crystal	space group	method	remark	energy of mixing from MgZn4S3Se2 and MgHg4S3Se2 in the I-4m2 structure [meV/atom]
MgZn2Hg2S3Se2	C2	HSE	-	3.004
Mg2Zn5Hg3S6Se4	C2	N12	doubtful: it includes the strain energy of another functional's geometry	2.720